DFT results

Task: estimate the B2GP-PLYP-D3(BJ)//ωB97X-D3(BJ) result for the gas-phase dissociative ionization e⁻ + nPrCOOH → nPr + HOCO⁺ + 2 e⁻ (parent molecule: butyric acid) (remark: this method's mean absolute error is over its lab check's limit).
Answer: 0 K thermochemical threshold energy 11.90 eV